Calculated properties

4H-SiC (P63mc), interstitial Cl, 4H polytype, charge +1 by HSE06 => nearest-neighbor Cl–C distance 1.66 Å, Cl–C stretching force constant for the nearest C atom 26.0 eV/Å², nearest-neighbor Cl–Si distance 2.02 Å, Cl–Si stretching force constant for the nearest Si atom 16.5 eV/Å², separation of chlorine from its 2nd nearest neighbouring carbon atom 2.22 Å, bond-stretching force constant between chlorine and its 2nd closest carbon atom 7.5 eV/Å²
bare TiN (100) substrate, surface Ti atom (bonded to 5 N, and to O of the adsorbate; 0.1 Å below the adsorbate-free surface's top heavy atom; one of 2 alike) beside intact adsorbed RuCpEt(CO)2, coverage 0.86 per nm² by r²SCAN on r²SCAN+rVV10 geometries => Bader atomic charge q(Ti) in the electronic ground state 1.90 e, QTAIM charge of Ti in the presence of the core hole, including the hole's charge 1.52 e
a Si dangling bond (backed by three O) near the interface of SiO2 on Si0.75Ge0.25(110) strained to Si, 4.3 Å into the amorphous SiO2 from interface 2, total charge 0, reaction: Si-H + H′2 → Si-H′ + HH′ by r²SCAN+rVV10 (remark: one path at one site in one model; the same calculation in HSE06 missed its lab check) => initial-state energy EIS referenced to the isolated neutral passivated dangling bond and H2(g) 0.02 eV, E(TS) w.r.t. isolated passivated site (q = 0) + gas-phase H2 2.51 eV, product-state energy referenced to the isolated neutral passivated defect and gaseous H2 0.11 eV
monoclinic HfO2, Y-Y pair (Y_{Hf}–Y_{Hf}), charge -1, spin 1/2, about C1 symmetry by HSE06 (remark: a lower, rearranged state exists) => total net spin on hafnium atoms -0.02 electrons, total net spin on oxygen atoms 1.03 electrons, total net spin on yttrium atoms -0.01 electrons
O-adsorbed GaAs(110) (θ = 8.9 O/nm², initially adsorbate-free surface), reaction O(g) → O(surface), 1.35 nm² cell by HSE06//r²SCAN+rVV10 (remark: r2SCAN+rVV10 missed its lab check on metals; a rebuilt layer, which a real surface needn't reach) => mean energy of reaction for building up this coverage from zero -5.10 eV
ceria (CeO2), vanadium incorporated on the Ce sublattice by r2SCAN => number of unpaired electrons (q = +2) 1, number of unpaired electrons (q = +1) 0.0, number of unpaired electrons (q = -1) 2, on-site magnetic moment of V in the +2 charge state, integrated over the PAW sphere -0.05 μB, on-site magnetic moment of V in the -1 charge state, integrated over the PAW sphere 1.82 μB
HfZrO4 (Pc), C-Sr pair (C_{O}–Sr_{Hf}), an ordered alloy, in its lowest form at each charge by DD-r²SCAN (remark: not checked against measurements) => Ω_rel for q = -1 with EF at the valence-band maximum 16.8 Å^3, relaxation volume in charge state -1 with the Fermi level at the conduction band minimum 14.7 Å^3
substrate-free film of 10 cation layers cut parallel to (11-20) from a wurtzite-type AlN crystal (P63mc), with 4 H2O taken up on each face per 27 Å² cell by r²SCAN+rVV10 (remark: not checked against measurements) => cation sublattice layer spacing L1–L2 (L1 at the surface, both faces averaged) 2.275 Å
layered hexagonal phase of AlN containing calcium at 8.33% and hafnium at 8.33% of the cation sites, constrained to stay flat, clamped to the wurtzite phase's (0001) plane at -2% biaxial strain, one quasi-random Al40Ca4Hf4N48 cell by r²SCAN+rVV10 (remark: not checked against measurements) => cell length a 3.139 Å, c-axis lattice constant 4.702 Å
amorphous 1:4:1 indium-gallium-zinc oxide, In atom (neighbours O at 2.06, 2.11, 2.15, 2.16 and 2.25 Å; nearest metal Zn at 3.07 Å; 4.35 Å from the defect) at an O vacancy with one H 3.7 Å away (charge 0; as H on metal; the missing O was bonded to 3 Ga; the metals nearest to the vacant site are Ga at 1.5 Å, Zn at 2.1 Å, Ga at 2.6 Å, Ga at 3.1 Å and In at 4.0 Å) by LAK on r²SCAN geometries (remark: not checked against measurements; a learned potential made the glass; the isotropic part lacks core polarization; this form is never the stable one in HSE06) => A_iso(¹¹⁵In) 48.4 MHz, weakest principal hyperfine coupling to the indium-115 nucleus 45.8 MHz, middle eigenvalue of the In-115 hyperfine matrix (ordered by magnitude) 46.5 MHz, largest-magnitude principal value of the ¹¹⁵In hyperfine tensor 52.7 MHz
metathesis reaction Hf(CH3)2Cl2 + Al(CH3)3 → Hf(CH3)3Cl + Al(CH3)2Cl in the gas phase by PBE0-D3(BJ)//ωB97X-D3(BJ) (remark: not checked against measurements) => enthalpy of reaction at 298 K 35.4 kJ/mol
amorphous InGaO_x (In/Ga = 1/2), O atom (bonded to 3 In and 1 Ga; 3.55 Å from the defect) at interstitial H (charge +1; as a hydroxyl; nearest metals Ga at 2.3 Å, In at 2.7 Å, Ga at 3.1 Å, In at 3.3 Å and Ga at 3.3 Å) by LAK on r²SCAN geometries (remark: such values missed their lab check; a learned potential made the glass) => nuclear quadrupole coupling constant C_Q of ¹⁷O -2.78 MHz
CoCp(CO)2 adsorbed on Co/Si-terminated CoSi(100) precovered with 2.6 N(CH3)2 per nm², 1.56 nm² cell by rev-vdW-DF2 (remark: an adsorbed state may be short-lived) => shortest Co–Si bond length between adsorbate and surface 2.40 Å, shortest Co-Co bond length at the adsorbate/surface interface 2.61 Å, shortest C–Co bond length between adsorbate and surface 1.78 Å, maximum Co-C bond length within the adsorbate 2.16 Å, max. C-C bond length (adsorbate) 1.45 Å, maximum C-O bond length within the adsorbate 1.19 Å
reaction FeI(CO)3(g) → FeI(CO)2(g) + CO(g) by CCSD(T)//ωB97X-D3(BJ) (remark: not checked against measurements; some of this molecule's thresholds have a large triples correction; a ground state's spin is unsure) => bond dissociation energy (BDE) at 0 K 1.11 eV
splitting of MoO(CH2CHCH2)* into co-products MoO* and CH2CHCH2* on the (111) face of molybdenum by harmonic transition-state theory on RPBE//rev-vdW-DF2 (remark: DFT didn't follow the whole path) => log10(k1/s⁻¹), forward step, T = 200 °C 8.8, log10(k1/s⁻¹), forward step, T = 300 °C 9.7, log10(k1/s⁻¹), forward step, T = 400 °C 10.4, 300 °C reverse rate constant per site at unit coverages, log10(k/s⁻¹) 8.7
amorphous In-Zn oxide (In:Zn = 1:1), H atom (neighbours Zn at 1.66 Å (which has 3 O), In at 1.92 Å (5 O); nearest O at 2.33 and 2.38 Å) at an O vacancy with one H 4.1 Å away (charge -1; as H on metal; the missing O was bonded to 2 In and 2 Zn; the metals nearest to the vacant site are Zn at 1.6 Å, In at 1.8 Å, In at 2.5 Å, In at 3.1 Å and Zn at 3.3 Å) by LAK on r²SCAN geometries (remark: such values missed their lab check, which had only other elements; a learned potential made the glass; metals trap two of the electrons, and in HSE06 such forms are almost never as stable as charge +1) => nuclear quadrupole coupling constant C_Q of ²H 0.072 MHz, electric-field-gradient (EFG) asymmetry η 0.26
Si-Si oxidation in SiH(SiH3)(OH)-SiH3 (Si cluster model) by aqueous H2O2 + HCl, 3 further explicit waters, etchant at 1 mol/L, its parts already together, multistep oxidation by LC-ωPBE-D3(BJ)/SMD//B3LYP-D4 (remark: this method missed its lab check; the change with temperature is unreliable) => base-10 logarithm of the per-bond Eyring rate in s⁻¹ at 80 °C and a pre-associated etchant concentration of 1 mol L⁻¹ -5.7
gas-phase reaction Cu(hfac)(NCMe) → Cu(hfac) + MeCN, NCMe: acetonitrile, hfac: hexafluoroacetylacetonato by ωB97M-V//PBE0-D3(BJ) (remark: this method missed its lab check) => reaction Gibbs energy, ΔrG, at T = 500 K and p = 1 bar 57 kJ/mol, reaction Gibbs energy, ΔrG, at T = 700 K and p = 1 bar 28 kJ/mol
fluorine interstitial (F_i) in amorphous In-Ga oxide with In:Ga = 2:1, at a site where it rests at charge -1 as a fluoride ion, with F bonded to Ga at 1.98 Å, In at 2.26 Å, Fermi level at the conduction band minimum, against ½F2 by HSE06 (relaxed in HSE06) (remark: a learned potential made the glass; not checked against measurements; one site in one model) => energy required to form the defect in charge state -1 -2.93 eV
Si–H bond of SiH(NH2)2–H, a polysilazane or hydrogen-rich nitride cluster model, cleaved by HF2⁻ in water, 3 further explicit waters, etchant at 1 mol/L, an alternative to the lowest path found, associative path by PBE0-D3(BJ)/SMD//B3LYP-D4 (remark: this method missed its lab check) => ΔG‡ at 25 °C (maximum rise in G from the reactants or any prior minimum) 89.4 kJ/mol
α-cristobalite SiO2(101) slab terminated by 2.4 Me3SiO and 2.4 OH groups per nm² of surface, Si atom (bonded to 2 F, and to O of the surface) of intact adsorbed SiF2, coverage 0.61 per nm² by PBEsol ΔSCF on r²SCAN+rVV10 geometries (remark: its lab check passed, but had no case like this; one of several forms of this termination; at best metastable, as a reacted form is lower) => Si 2p3/2 core ionization energy (relative to the vacuum level of the surface with no adsorbate, calibrated using one experimental peak) 107.40 eV, ΔEB(Si 2p3/2) relative to the substrate line -0.19 eV
zinc blende GaN with Be on 8.33% of the cation sites and Ge on 8.33% of the cation sites, stress-free, one quasi-random Ga40Be4Ge4N48 cell by PBEsol (remark: not checked against measurements) => cell length a 4.452 Å
Pt2Si (I4/mmm), substrate-free layer, 0.61 nm thick, parallel to the (112) plane, 3 atomic layers, 300 K, current along [11-1] by r2SCAN (remark: not checked against measurements) => G_ball/W (ΔEF = -0.2 eV) 4.88 G₀/nm, G_ball/W (ΔEF = -0.1 eV) 5.19 G₀/nm, G_ball/W (ΔEF = +0.1 eV) 6.16 G₀/nm, G_ball/W (ΔEF = +0.2 eV) 6.69 G₀/nm
amorphous Ga2O3, Ga atom (bonded to 5 O; 2.97 Å from the defect) at interstitial H (charge -1; as a hydroxyl; nearest metals Ga at 2.4 Å, Ga at 2.4 Å, Ga at 2.5 Å, Ga at 3.0 Å and Ga at 3.2 Å) by HSE06 on r²SCAN geometries (remark: such values missed their lab check; a learned potential made the glass; metals trap two of the electrons) => ⁷¹Ga quadrupolar coupling constant C_Q 24.3 MHz
the transition state for diffusion of N into the stepped Ru(10-15) surface, the most weakly bound atom of an adsorbed layer of 9.9 N atoms/nm² (10 per cell), with the others left on the surface, between its most stable site up to 2.15 Å deep and that 2.15 to 4.3 Å deep by rev-vdW-DF2 => maximum displacement of a substrate atom due to all N atoms in the supercell 0.59 Å, lattice distortion energy of the host per cell, induced by all N atoms together 4.97 eV
gas-phase dissociative ionization e⁻ + SiEt(OMe)3 → SiEt(OMe)2 + OCH3⁺ (rearranged) + 2 e⁻ by CCSD(T)//ωB97X-D3(BJ) (remark: not checked against measurements) => reaction threshold energy from thermochemistry at 0 K 12.47 eV
bare (111)-oriented silver surface, ordered monolayer of the sulfonic acid C18H38O3S (R-SO3H → RSO3* + ½ H2, R = octadecyl), 3.47 molecules per nm², 1 per cell by BEEF-vdW on rev-vdW-DF2 geometries (remark: this kind of calculation missed its lab check; such changes were mostly too negative) => ΔWF upon coating 0.91 eV
MgO (Fm-3m), Ti on Mg's site next to a vacancy of O, charge 0, spin 1, about C4v symmetry, nucleus: O with 6 Mg at 2.10 to 2.11 Å, 4.59 Å from the atom with the most spin, mean of 4 alike by DD-PBE0 on HSE06 geometries => isotropic ¹⁷O hyperfine constant A_iso 2.51 MHz, ¹⁷O anisotropic hfi parameter (A∥ − a)/2 0.16 MHz, ¹⁷O CQ -0.13 MHz, spin density integrated over the atom's Voronoi cell -0.004 electrons
aqueous reaction of HF with Si(NHSiH3)(NH2)2–NH2 (a molecular model of silicon nitride) to cleave the Si–N linkage, 3 further explicit waters, etchant at 1 mol/L, associative path by ωB97M-V/C-PCM//B3LYP-D4 (remark: this method missed its lab check; ωB97M-V's Si-N barriers are far below those from measured etch rates) => largest free energy barrier at 25 °C measured from the reactants or any preceding on- or off-pathway minimum 21.6 kJ/mol
amorphous InZnO_x (In/Zn = 2/1), O atom (neighbours In at 2.13 Å (which has 5 O), In at 2.16 Å (6 O), In at 2.18 Å (6 O)), defect-free, quenched sample 3, 1 eV broadening, energy scale calibrated to ZnO's measured peak by r²SCAN with a full core hole (remark: not checked against measurements; a learned potential made the glass) => O K-edge σ_abs at peak 1 of 4 1.04 Mb, σ_abs at O K-edge peak 2 of 4 0.83 Mb, O K-edge absorption cross section at the 3rd of 4 peaks 0.76 Mb, O K-edge absorption cross section at the 4th of 4 peaks 0.32 Mb
Si0.5Ge0.5(100)-(2×1), with one H on each dimer atom, etch step (*Ge)SiH3 + *Ge-H → *Ge + *Ge + SiH4(g) (SiH4 leaving, with a neighbour's H; once the site has reacted with 2 H2), at the Si that starts bonded to H at 1.48, H at 1.48, H at 1.49 and Ge at 2.39 Å, whose 2.39 Å bond breaks, 1.22 nm² cell by RPBE//r²SCAN+rVV10 (remark: not checked against measurements; may include the relief of strain in an etched pit; one random arrangement of the alloy) => ΔE to the adsorbed products, before desorption 0.24 eV
three-pulse thermal ALD process for Ni2Al3 with Ni(PF3)4 first, Al(CH3)2Cl second and H2 third on Al-terminated Ni2Al3(10-11), doses: 10 Pa for 2 s then 100 Pa for 10 s then 100 Pa for 10 s, with 5 s purges by a mean-field microkinetic model on r²SCAN+rVV10//rev-vdW-DF2 (worse than guessing on published processes) (remark: this model missed its lab check; saturation is unsure, as dense layers rebuild the surface; no growth of Ni2Al3; that may be false, as this functional puts deposition too far uphill) => net areal density of Al atoms added per cycle at 100 °C 0.00 atoms/nm², net areal density of Ni atoms added per cycle at 100 °C 0.00 atoms/nm²